DFT results

| formula | symmetry | functional | average volume per atom [Å³ per atom] |
|---|---|---|---|
| Cu2HgGeSe2S2 | No. 5 | r2SCAN meta-GGA | 21 |
| hexagonal ErInO3 | - | r²SCAN+rVV10 | 14 |
| Heusler MgNi2In | - | r2SCAN meta-GGA | 14 |
| LuZrRu2 | No. 225 | r2SCAN meta-GGA | 18 |